First-principles data

## Au3Y (Pmmn, no. 59)
LDA results
E_f: -0.76 eV/atom

## CuAs2O4 (P42/mbc)
r2SCAN+U results
remark: the highest of several in any direction; with HSE06's ε∞
long-wavelength LO phonon frequency ω_LO: 782 1/cm

## spinel CdCr2Se4 (Fd-3m)
B3LYP results
spin moment of chromium: 3.03 Bohr magnetons

## delta-erbium sesquisulfide (P21/m, no. 11)
vdW-DF2 results
lattice parameter along the a axis: 10.272 Å
b-axis length: 4.069 Å
c: 18.011 Å
β: 98.61 degrees